First-principles data

Formula, Case, Method, Remark, Result
InAlP2 (space group P-4m2) in which Zn replaces 3.12% of the Al atoms (3.4×10²⁰ cm⁻³), "ordered alloy, periodic dopants in charge state q = 0, undoped lattice parameters from r2SCAN, w/o SOC", TASK on r2SCAN geometries, the same calculation in HSE06 missed its lab check; the band edge that is followed isn't the host's outermost in this method, "computed hole-induced band gap change in the pristine host (jellium model, equal carrier density) 0.016 eV"
"α-Ga2O3:Si (R-3c) with Si_Ga on 6.25% of Ga sites, 2.6×10²¹ cm⁻³", "without spin-orbit coupling, periodic arrangement of neutral dopant atoms, undoped bulk r2SCAN cell dimensions", DFT (r2SCAN), the same calculation in HSE06 missed its lab check, "computed Δ(E_C − E_V) of the pristine host with the same density n of jellium-compensated electrons -0.038 eV; electron effective mass from the plasma frequency (undoped host in jellium, same n) 0.536 m_e; unscreened plasma frequency of the undoped host with the same number of electrons in a jellium background 2.58 eV"
"heavily phosphorus-doped Si3Ge (P-4m2, doping concentration 1.9 × 10²⁰ cm⁻³, 0.521% of the Si sublattice)", "ordered alloy, q = 0 dopants in a periodic supercell, 4 Si first neighbours, undoped-host r2SCAN lattice parameters, -42m site symmetry, scalar-relativistic", TASK on r2SCAN geometries, "the same calculation in HSE06 missed its lab check; another form is close in energy, and other methods may prefer it", computed Δ(E_C − E_V) of the pristine host with the same density n of jellium-compensated electrons -0.008 eV
InGaZnO4 (R3m) with Ti on 4% of the Zn sites (4.9×10²⁰ cm⁻³), "crystal with Ga and Zn in separate layers, periodic array of neutral dopants, at the undoped r2SCAN lattice, no spin-orbit coupling", DFT (r2SCAN), the same calculation in HSE06 missed its lab check, "computed Δ(E_C − E_V) of the pristine host with the same density n of jellium-compensated electrons -0.002 eV; optical gap widening in a charged cell of the undoped host with as many extra electrons and a uniform positive background 1.145 eV; electron effective mass from the plasma frequency (undoped host in jellium, same n) 0.413 m_e; unscreened plasma frequency of the undoped host with the same number of electrons in a jellium background 1.81 eV"